Simulation summary

Within r2SCAN on HSE06 geometries, a complex of N at the O position and N at the O position in o-HfO₂ (space group Pca2₁) (charge -1, spin 1/2, on the O site with 3 Hf at a mean 2.10 Å and the O site with 4 Hf at a mean 2.18 Å, about C1 symmetry) (remark: this charge is never the stable one; the electron may be partly the host's own) is found to have a total spin population on the Hf atoms of -0.01 electrons, a total spin population on the N atoms of 0.86 electrons and a total spin population on the O atoms of 0.15 electrons.